Calculated properties

Crystal & Space group & System & Method & Remark & Result \\
\hline
AuSn2Sb2 & Aea2 & +2% biaxial strain in the (001) plane & optB88-vdW & doubtful & mean density of states in a window of roughly ±0.2 eV centred on E_F 0.484 states/eV per atom \\
Sn2CGe & Pmn21, #31 & - & PBE+D3 & - & mean density of states in a window of roughly ±0.2 eV centred on E_F 0.085 states/eV per atom \\
W2PdNi & Pmmm & - & r2SCAN & - & mean density of states in a window of roughly ±0.2 eV centred on E_F 0.882 states/eV per atom; average Fermi velocity 3.584 10⁵ m/s \\
Cu2Ni2Co & R3m, #160 & -1.5% biaxial (0001) strain at constant perpendicular cell length & PBEsol & - & mean density of states in a window of roughly ±0.2 eV centred on E_F 0.923 states/eV per atom; spin polarization P close to the Fermi level -51.46 %; largest atomic spin magnetic moment 1.541 Bohr magnetons; strain energy per atom 7.981 meV atom⁻¹; mean in-plane stress (negative in compression) -8.203 GPa \\